r2SCAN predicts that W at the Σ3 (112)[11̄0] symmetric tilt grain boundary of bcc Mo (on the Mo site under the strongest compression, 1 solute/0.73 nm²) (remark: this method missed its lab check) has an E_seg vs. substitutional solute in bulk Mo (E_seg < 0: segregation favored) of 0.02 eV.